Simulation summary

Task: estimate the r²SCAN+rVV10 result for PbIn2Te2Se2 [Cccm].
Answer: formation enthalpy -0.53 eV atom⁻¹

Q: What does DFT (r2SCAN) give for Y2Ru3Ge [R-3m]?
A: The Ru–Ge nearest-neighbor distance is 2.61 Å and the Y–Ru nearest-neighbor distance is 3.05 Å.